Simulation summary

Calculations on manganese fluorotitanate (space group Fm-3m) with r2SCAN+U yield a site magnetic moment (max.) of 4.26 μB, a μ_0M_s of 0.00 T and an energy by which FM order is favored over the best competing order of -2 meV per magnetic atom.

With G₀W₀@r2SCAN, we obtain for lithium metaborate (space group P2_12_12_1) a calculated difference between the direct and fundamental G0W0 band gaps without excitonic effects of 0.20 eV.